DFT results

1. monoclinic InGeTe3 [P21/m], (100) slab, 11.1 Å thick film: r2SCAN meta-GGA theoretical band gap 0.0 eV